DFT results

Formula, Case, Functional, Remark, Result
Co(acac)3/purge/SiCl4/purge/H2/purge thermal ALD cycle for CoSi on CoSi(100) (Co/Si termination), "doses: 10 Pa for 2 s then 100 Pa for 10 s then 100 Pa for 10 s, with 5 s purges, acac: acetylacetonate", a mean-field microkinetic model on rev-vdW-DF2 (worse than guessing on published processes), "this model missed its lab check; the model has no sink for the precursor's carbon, so any that stays limits growth; some by-products' volatility is assumed; no growth of CoSi; that may be false, as this functional puts deposition too far uphill; not yet steady", net Co growth per cycle (200 °C) 0.00 atoms/nm²; net Si growth per cycle (200 °C) 0.00 atoms/nm²
thermal ALD of CoSi2 on its own Si-terminated (111) face with [CoCl2(tmeda)] in the first half-cycle and SiH2Cl2 in the second, "doses: 10 Pa for 2 s then 100 Pa for 10 s, with 5 s purges, tmeda: tetramethylethylenediamine", a mean-field microkinetic model on optB88-vdW//rev-vdW-DF2 (worse than guessing on published processes), "this model missed its lab check; growth from the precursor alone may be false; the precursor already loosens a ligand as it lands; the model has no sink for the precursor's carbon, so any that stays limits growth; some by-products' volatility is assumed; saturation is unsure, as dense layers rebuild the surface; self-limited growth; the amount may depend on the film's assumed reach", net Co growth per cycle (400 °C) 20 atoms/nm²; net Si growth per cycle (400 °C) 41 atoms/nm²
Co thermal ALD on Co(0001) with Co2(CO)8 as the precursor and HCHO as the co-reactant, "doses: 10 Pa for 2 s then 100 Pa for 10 s, with 5 s purges", a mean-field microkinetic model on rev-vdW-DF2 (worse than guessing on published processes), "this model missed its lab check; may miss an oxide, with no Hubbard U; the model has no sink for the precursor's carbon, so any that stays limits growth; saturation is unsure, as dense layers rebuild the surface; no growth of Co, with solid C favoured; that may be false, as this functional puts deposition too far uphill; a gap in growth may be false, as a full layer can jam in the model", net Co growth per cycle (200 °C) 0.00 atoms/nm²; net Co growth per cycle (300 °C) 0.00 atoms/nm²; net Co growth per cycle (400 °C) 0.018 atoms/nm²